Calculated properties

monoclinic WSnS₄ (space group No. 10) by r²SCAN+rVV10 => mean distance from the W site to its 6 nearest neighbours 2.419 Å